With band alignment in G0W0 (on r²SCAN's bands), we obtain for BiAlTeO₆(0001) (No. 149) an ionisation potential of the most stable crystal face from one-shot GW of 6.33 eV and an electron affinity χ at the G_0W_0 level of 1.74 eV. Calculations on NdPd₂Ge (No. 62) with r2SCAN yield a mass density of 9.30 g cm⁻³, an energy above the lowest-energy combination of other phases of -2 meV per atom and a density of states at the Fermi energy of 0.40 per eV per atom. Calculations on Sm₃GaO₆ (No. 36) with HSE06 (remark: 4f levels left out) yield a computed direct gap E_g^dir of 5.50 eV. Calculations on Ca₇Ag₁₆HgTe₁₆ (No. 12) with HSEsol yield a ΔH_f of -0.73 eV per atom.